Computed values

According to r2SCAN+rVV10, beryllium aluminum carbide (Be3Al2C3) in #166 has a magnetic moment per atom of 0.0 μB/atom. At the r2SCAN level, AlHfO2(BO3) in #2 shows a magnetic moment per atom of 0.0 μB/atom. According to r2SCAN, La5Si3O in #140 has a magnetic moment per atom of 0.1 μB/atom. At the r2SCAN level, Ta4CuC in Pm shows a magnetic moment per atom of 0.0 μB/atom. According to r2SCAN, Y2SnBi intermetallic in #166 has a magnetic moment per atom of 0.0 μB/atom. According to r2SCAN+rVV10, magnesium mercury oxide (Mg2HgO3) in #2 has a magnetic moment per atom of 0.0 μB/atom. At the PBEsol level, iron palladium silicide (FePd3Si2) in #11 shows a magnetic moment per atom of 0.0 μB/atom. According to r2SCAN, Ca2RuIn intermetallic in #160 has a magnetic moment per atom of 0.0 μB/atom. According to r2SCAN, strontium silver niobium oxide (Sr3AgNb3O11) in #36 has a magnetic moment per atom of 0.0 μB/atom. At the r2SCAN level, In5C3 in P-3 shows a magnetic moment per atom of 0.0 μB/atom. According to r2SCAN+U, nickel gallium oxide (Ni2Ga2O5) in #123 (remark: the magnetic order is undecided) has a magnetic moment per atom of 0.0 μB/atom. At the r2SCAN level, lithium magnesium iron telluride (LiMg2Fe3Te6) in #162 shows a magnetic moment per atom of 0.0 μB/atom.